First-principles data

| compound | space group | functional | NN Sr–Pt separation [angstrom] | NN Ba–Pt separation [angstrom] | NN Ba–Ca separation [angstrom] |
|---|---|---|---|---|---|
| Ba$_2$SrCaPt | P4/mmm | DFT (r2SCAN) | 3.04 | 3.12 | 4.36 |